DFT results

## Ag₉GaS₅Te [#198]
HSE06 results
calculated Eg^dir: 1.05 eV

## Cl₃KMg [#62]
r2SCAN+rVV10 results
magnetic moment: 0.0 μB/atom

## antifluorite K₂O
derived from HSE06, and from the study of self-trapping (r2SCAN, with the carrier's self-interaction removed) results
calculated Eg − STH level depth: 2.05 eV

## WSe2, doped with 10^20.6 cm⁻³ Nb, grown at 1100 °C with anion share 0.3 and 10^−3.5 bar of hydrogen, annealed at 425 °C
r2SCAN results
log₁₀(p/cm⁻³): 20.60
acceptor binding energy: 0.0823 eV
log₁₀ of the solubility C_sol in cm⁻³: 21.08
supersaturation Δμ: -0.328 eV

## Ni4As3Se2 [R3m]
PBEsol results
formation energy from the elements: -0.3 eV atom⁻¹

## Ge₄Mo₃Si₂ [#139]
r2SCAN results
cell volume per atom: 14 Å3/atom

## F₂S₂Zn₃ [#119]
r2SCAN results
formation energy from the elements: -1.6 eV atom⁻¹

## InO₄Sb [#14]
r2SCAN+rVV10 results
formation energy from the elements: -1.8 eV atom⁻¹